Computed values

Crystal	Space group	Theory	Lowest zone-center optical phonon frequency (negative if imaginary) [cm⁻¹]
TaCdAg	P4/nmm	PBEsol	42.42
SrAg₅	F4̄3m, no. 216	HSE06	48.12